Calculated properties

When the dissociation of NH2Br into NHBr and H in the gas phase is calculated with r2SCAN-D4//ωB97X-D3(BJ) (remark: not checked against measurements), the bond dissociation energy at 0 K is 3.72 eV.
We ran PBE0-D3(BJ)//ωB97X-D3(BJ) on the gas-phase dissociation SnMe3(NH2) → SnMe3 + NH2 (remark: not checked against measurements) and found that its bond dissociation energy at 0 K is 3.18 eV.
When the gas-phase dissociation TaCl3(NMe2) → TaCl2(NMe2) + Cl is calculated with ωB97M-V//ωB97X-D3(BJ) (remark: not checked against measurements; a ground state's spin is unsure; spin-contaminated), the bond dissociation energy at 0 K is 4.56 eV.
We ran ωB97M-V//ωB97X-D3(BJ) on the gas-phase dissociation TaCl4(OMe) → TaCl3(OMe) + Cl (remark: not checked against measurements) and found that its bond dissociation energy at 0 K is 3.82 eV.
When bond breaking in a free NiI molecule to give neutral Ni and I atoms is calculated with B2GP-PLYP-D3(BJ)//ωB97X-D3(BJ) (remark: not checked against measurements; includes a large, rough spin-orbit shift), the bond dissociation energy at 0 K is 2.91 eV.
We ran CCSD(T)//ωB97X-D3(BJ) on the gas-phase dissociation AlMe(NMe2) → Al(NMe2) + CH3 (remark: not checked against measurements) and found that its bond dissociation energy at 0 K is 1.63 eV.
When the gas-phase dissociation MoOCl(NMe2) → MoO(NMe2) + Cl is calculated with CCSD(T)//ωB97X-D3(BJ) (remark: not checked against measurements; some of this molecule's thresholds have a large triples correction; a ground state's spin is unsure), the bond dissociation energy at 0 K is 4.42 eV.
When the gas-phase dissociation WO(OH)2 → W(OH)2 + O is calculated with B2GP-PLYP-D3(BJ)//ωB97X-D3(BJ) (remark: not checked against measurements; a ground state's spin is unsure), the bond dissociation energy at 0 K is 7.71 eV.